Formula & Space group & System & Theory & Remark & Enthalpy difference with respect to the R3c structure [meV/atom] \\
\hline
ScBiO$_{3}$ & #99 & at 5 GPa & PBE & doubtful: it includes the strain energy of another functional's geometry & 106.6 \\